Calculated properties

Formula & Space group & Case & Theory & Remark & Isotropic ²⁹Si hyperfine coupling a [MHz] & Axial ²⁹Si hyperfine coupling b (A∥ = a + 2b) [MHz] \\
\hline
diamond cubic silicon & Fd$\bar{3}$m, No. 227 & point defect Nb$_{\mathrm{i}}$, charge +1, spin 1, about C3v symmetry, nucleus: Si with 4 Si at 2.33 to 2.36 Å, 4.82 Å from the atom with the most spin, mean of 3 alike & hybrid DFT (HSE06) & sensitive to the k-mesh; the isotropic part lacks core polarization & -16.3 & -1.88 \\
4H-SiC & P63mc & vacancy of C, 4H polytype, charge -1, spin 1/2, on the quasi-cubic site of C, about Cs symmetry, nucleus: Si with 3 C at 1.95 to 2.07 Å and 1 Si at 2.55 Å, 2.77 Å from the atom with the most spin & DD-PBE0 on HSE06 geometries & rough, as it's sensitive to the k-mesh; the isotropic part lacks core polarization & 13.0 & -3.50 \\